First-principles data

Crystal	Symmetry	Method	Rigidity modulus [GPa]	E [GPa]
chalcopyrite CuBS2	-	r2SCAN+rVV10	70	177
Ti3Co4Zn	R-3m	r2SCAN	93	235
Mg2Ir2Ge	Immm	r2SCAN	56	148
Ce(AsO4)F	Pnma	r2SCAN+rVV10	40	105
Y3MgN	Pm-3m	r2SCAN	53	129
BaMn2As2	P-3m1	r2SCAN	36	87
nickel(II) tellurite (NiTeO3)	R-3	r2SCAN+U	20	49
half-Heusler NbRuSb	F-43m	r2SCAN+rVV10	74	197
β-copper(II) orthovanadate	-	r2SCAN+U	46	117
Zr3TiN4	Pm-3m	r2SCAN	166	410
LaFe2Ge2	I4/mmm	r2SCAN	46	120
MgZn2Se3	Imm2	r2SCAN+rVV10	24	64
scandium monocarbide (ScC)	Pnma	r2SCAN	103	254
CuPt-ordered Ga2AsP	R3m	r2SCAN	52	129
Au2SiO3	Cmcm	r2SCAN	29	73
manganese gallium oxide (MnGa2O4)	Imma	r2SCAN+U	81	214
SrSn3O2F10	C2/m	r2SCAN	29	74
La2AlGe2	C2/c	r2SCAN+rVV10	45	113
BiIn2Se4	Imma	r2SCAN+rVV10	9	26
Zn4SeS3	P-43m	r2SCAN+rVV10	34	88
Nb2Mn3Co	P63/mmc	r2SCAN	95	235
Cs4FeMo3O12	Cc	r2SCAN+U	10	28
Ag2ZnSiTeSe3	Cm	r2SCAN	17	46
MgZn4Se5	I-4	r2SCAN+rVV10	26	69